First-principles data

| Crystal | Case | Functional | Remark | Activation barrier (from the adsorbed state) [eV] | Transition-state energy (relative to the separated reactants) [eV] | Reverse barrier [eV] |
|---|---|---|---|---|---|---|
| adsorbate-free Si(001)-(2×1) | reaction SnH4(g) → SnH3* + H* (dissociative adsorption) at neighbouring atoms of two dimers in one row (bare Si and bare Si), 2.36 nm² simulation cell | RPBE//r²SCAN+rVV10 | r2SCAN+rVV10 missed its lab check on barriers; a barrierless path may exist; a state with two lone dangling bonds may have a lower, spin-polarized form | 0.06 | -0.06 | 1.57 |